Simulation summary

At the r²SCAN level, GeO$_4$Zr (Pc, No. 7) (using the HfZrO$_4$ cell parameters) shows a CBM effective mass of 0.94 m_0.

At the r²SCAN+D3(BJ) level, SiS2-type beryllium dichloride (biaxially strained by +3.6% in the (001) plane) shows a CBM effective mass of 0.54 m_0.